Calculated properties

Formula  Space group  Functional  Atomic volume [A^3/atom]
orthorhombic FeMn5  Cmmm, No. 65  MACE-MPA-0 (machine-learned potential)  11.0